Relaxed structures from a DFT study of atomic H adsorbed on Ni-terminated δ-Ni2Si(100) (axes b < a < c) precovered with 9.6 SiCl per nm²

They can include metastable forms and reference structures, such as a clean host or a free molecule. Learned potentials proposed many of the starting structures, and made any amorphous part.

A slab (Cl10HNi48Si34), relaxed in rev-vdW-DF2 with the first 32 atoms held:
93
Lattice="10.2355 0 0 -0.551 10.2207 0 0 0 25" pbc="T T F"
Ni 0.311 1.679 6
Ni 7.85 4.234 6
Ni 5.154 6.789 6
Ni 2.457 9.344 6
Ni 4.737 0.949 6.646
Ni 2.041 3.504 6.646
Ni 9.58 6.059 6.646
Ni 6.883 8.614 6.646
Si 9.008 0.055 6.872
Si 6.311 2.61 6.872
Si 3.615 5.165 6.872
Si 0.918 7.72 6.872
Si 2.542 1.332 7.232
Si -0.155 3.887 7.232
Si 7.384 6.443 7.232
Si 4.687 8.998 7.232
Ni 8.507 2.226 7.459
Ni 5.81 4.782 7.459
Ni 3.114 7.337 7.459
Ni 0.417 9.892 7.459
Ni 6.777 0.401 8.104
Ni 4.081 2.956 8.104
Ni 1.384 5.511 8.104
Ni 8.923 8.067 8.104
Ni 0.762 2.154 8.508
Ni 8.3 4.709 8.508
Ni 5.604 7.264 8.508
Ni 2.907 9.819 8.508
Ni 9.268 0.329 9.154
Ni 6.571 2.884 9.154
Ni 3.874 5.439 9.154
Ni 1.178 7.994 9.154
Si 4.991 1.216 9.288
Si 2.304 3.776 9.321
Si 9.836 6.328 9.286
Si 7.146 8.886 9.319
Si 8.774 2.505 9.686
Si 6.068 5.044 9.746
Si 3.382 7.616 9.701
Si 0.674 10.158 9.727
Ni 2.784 1.597 9.937
Ni 0.12 4.157 9.93
Ni 7.64 6.712 9.935
Ni 4.958 9.266 9.93
Ni 7.221 0.941 10.62
Ni 4.556 3.385 10.61
Ni 1.825 6.049 10.62
Ni 9.422 8.53 10.642
Ni 0.246 1.672 11.042
Ni 7.846 4.144 11.037
Ni 5.128 6.783 11.085
Ni 2.421 9.264 11.069
Ni 4.703 0.899 11.533
Ni 9.553 6.023 11.529
Ni 2.047 3.465 11.62
Ni 6.911 8.584 11.614
Si 9.001 0.081 11.811
Si 3.613 5.169 11.784
Si 6.235 2.524 12.075
Si 0.86 7.644 12.08
Si 2.48 1.287 12.203
Si -0.18 3.786 12.19
Si 7.311 6.388 12.205
Si 4.677 8.89 12.18
Ni 5.779 4.7 12.447
Ni 0.411 9.845 12.548
Ni 8.43 2.228 12.7
Ni 3.074 7.295 12.698
Ni 6.633 0.354 13.083
Ni 1.238 5.474 13.079
Ni 4.059 2.757 13.171
Ni 8.921 7.897 13.164
H 1.23 0.893 13.407
Si 7.756 4.244 13.622
Si 2.442 9.25 13.653
Si 2.09 3.623 13.975
Si 6.945 8.721 13.968
Si 4.624 0.737 14.142
Si 9.466 5.873 14.128
Si 8.427 0.956 14.581
Si 3.051 6.034 14.583
Si 4.491 4.161 14.893
Si 9.343 9.309 14.889
Cl 1.007 2.585 15.407
Cl 5.863 7.662 15.376
Cl 6.599 4.368 15.657
Cl 1.223 9.413 15.679
Cl 4.783 0.511 16.212
Cl 9.617 5.654 16.199
Cl 8.024 1.652 16.49
Cl 2.659 6.717 16.5
Cl 3.911 3.615 16.846
Cl 8.735 8.77 16.841

A slab (Cl10HNi48Si34), relaxed in rev-vdW-DF2 with the first 32 atoms held:
93
Lattice="10.2355 0 0 -0.551 10.2207 0 0 0 25" pbc="T T F"
Ni 0.311 1.679 6
Ni 7.85 4.234 6
Ni 5.154 6.789 6
Ni 2.457 9.344 6
Ni 4.737 0.949 6.646
Ni 2.041 3.504 6.646
Ni 9.58 6.059 6.646
Ni 6.883 8.614 6.646
Si 9.008 0.055 6.872
Si 6.311 2.61 6.872
Si 3.615 5.165 6.872
Si 0.918 7.72 6.872
Si 2.542 1.332 7.232
Si -0.155 3.887 7.232
Si 7.384 6.443 7.232
Si 4.687 8.998 7.232
Ni 8.507 2.226 7.459
Ni 5.81 4.782 7.459
Ni 3.114 7.337 7.459
Ni 0.417 9.892 7.459
Ni 6.777 0.401 8.104
Ni 4.081 2.956 8.104
Ni 1.384 5.511 8.104
Ni 8.923 8.067 8.104
Ni 0.762 2.154 8.508
Ni 8.3 4.709 8.508
Ni 5.604 7.264 8.508
Ni 2.907 9.819 8.508
Ni 9.268 0.329 9.154
Ni 6.571 2.884 9.154
Ni 3.874 5.439 9.154
Ni 1.178 7.994 9.154
Si 2.298 3.772 9.29
Si 9.838 6.319 9.33
Si 7.124 8.876 9.32
Si 4.99 1.218 9.386
Si 8.783 2.5 9.694
Si 6.069 5.048 9.742
Si 3.37 7.63 9.724
Si 0.685 10.181 9.691
Ni 0.115 4.156 9.944
Ni 7.648 6.708 9.929
Ni 2.805 1.609 9.957
Ni 4.943 9.277 9.968
Ni 9.357 8.555 10.55
Ni 7.231 0.872 10.613
Ni 4.502 3.428 10.623
Ni 1.868 5.993 10.63
Ni 0.317 1.671 11.02
Ni 7.919 4.22 11.022
Ni 5.133 6.798 11.017
Ni 2.455 9.433 11.039
Ni 2.038 3.516 11.541
Ni 9.662 5.981 11.645
Ni 6.844 8.569 11.65
Si 6.388 2.645 11.735
Si 0.934 7.819 11.704
Si 8.987 0.025 11.762
Ni 4.721 1.009 11.771
Si 3.63 5.207 11.954
Si 2.482 1.339 12.248
Si -0.142 3.82 12.245
Si 7.38 6.335 12.181
Si 4.666 9.026 12.245
Ni 5.791 4.742 12.386
Ni 3.071 7.367 12.487
Ni 8.58 2.195 12.6
Ni 0.349 9.975 12.649
Ni 8.957 7.963 12.96
Ni 6.721 0.434 13.247
Ni 3.813 3.114 13.232
Ni 1.509 5.3 13.223
H 3.85 8.181 13.573
Si 7.011 8.498 13.932
Si 9.892 1.025 14.019
Si 9.881 6.256 14.021
Si 4.891 1.376 14.12
Si 7.359 2.377 14.489
Si 5.586 3.913 14.453
Si 2.085 7.136 14.484
Si 0.342 8.678 14.488
Si 2.299 3.841 14.681
Cl 5.863 7.286 15.135
Si 8.134 0.015 15.275
Cl 0.879 2.119 15.436
Cl 4.056 0.406 15.747
Cl 8.979 5.527 15.719
Cl 5.479 4.523 16.429
Cl 2.897 7.226 16.377
Cl 8.063 2.596 16.492
Cl -0.073 9.052 16.515
Cl 2.405 4.144 16.743
Cl 6.881 9.802 17.174

A slab (Cl10HNi48Si34), relaxed in rev-vdW-DF2 with the first 32 atoms held:
93
Lattice="10.2355 0 0 -0.551 10.2207 0 0 0 25" pbc="T T F"
Ni 0.311 1.679 6
Ni 7.85 4.234 6
Ni 5.154 6.789 6
Ni 2.457 9.344 6
Ni 4.737 0.949 6.646
Ni 2.041 3.504 6.646
Ni 9.58 6.059 6.646
Ni 6.883 8.614 6.646
Si 9.008 0.055 6.872
Si 6.311 2.61 6.872
Si 3.615 5.165 6.872
Si 0.918 7.72 6.872
Si 2.542 1.332 7.232
Si -0.155 3.887 7.232
Si 7.384 6.443 7.232
Si 4.687 8.998 7.232
Ni 8.507 2.226 7.459
Ni 5.81 4.782 7.459
Ni 3.114 7.337 7.459
Ni 0.417 9.892 7.459
Ni 6.777 0.401 8.104
Ni 4.081 2.956 8.104
Ni 1.384 5.511 8.104
Ni 8.923 8.067 8.104
Ni 0.762 2.154 8.508
Ni 8.3 4.709 8.508
Ni 5.604 7.264 8.508
Ni 2.907 9.819 8.508
Ni 9.268 0.329 9.154
Ni 6.571 2.884 9.154
Ni 3.874 5.439 9.154
Ni 1.178 7.994 9.154
Si 4.987 1.215 9.246
Si 2.298 3.777 9.334
Si 7.144 8.881 9.334
Si 9.835 6.339 9.416
Si 8.813 2.49 9.672
Si 6.066 5.086 9.713
Si 3.366 7.617 9.713
Si 0.673 10.165 9.712
Ni 2.787 1.607 9.933
Ni 4.952 9.266 9.925
Ni 0.123 4.174 9.968
Ni 7.646 6.732 9.992
Ni 7.252 0.919 10.604
Ni 4.558 3.434 10.584
Ni 1.77 6.08 10.687
Ni 9.453 8.506 10.695
Ni 7.803 4.119 10.904
Ni 0.347 1.709 11.084
Ni 5.167 6.86 11.067
Ni 2.367 9.274 11.07
Ni 4.706 0.907 11.465
Ni 2.117 3.541 11.667
Si 3.644 5.279 11.711
Ni 6.911 8.714 11.665
Si 9.107 0.117 11.752
Ni 9.437 5.945 11.752
Si 6.261 2.551 11.954
Si 0.848 7.661 12.119
Si 2.483 1.281 12.207
Si -0.047 3.825 12.23
Si 4.641 8.963 12.205
Si 7.247 6.57 12.267
Ni 5.796 4.759 12.475
Ni 8.508 2.294 12.639
Ni 3.067 7.414 12.733
Ni 0.463 9.855 12.762
Ni 4.123 2.739 13.038
Ni 6.592 0.456 13.069
Si 7.903 4.425 13.162
Ni 1.299 5.539 13.243
Ni 8.971 7.931 13.274
Si 2.449 9.345 13.905
H 9.325 2.201 13.963
Si 2.341 3.688 14.049
Si 7.036 8.867 14.027
Si 4.644 0.853 14.178
Si 4.776 4.42 14.436
Si 8.176 1.08 14.56
Si 3.12 6.095 14.599
Si -0.224 6.444 14.658
Si 9.394 9.709 14.667
Cl 8.433 4.816 15.209
Cl 1.416 2.682 15.613
Cl 6.062 7.922 15.595
Cl 2.038 8.951 15.905
Cl 4.757 0.995 16.25
Cl 5.551 4.154 16.32
Cl 7.895 1.85 16.441
Cl 3.074 6.186 16.676
Cl -0.055 6.55 16.743
Cl 9.414 9.608 16.747
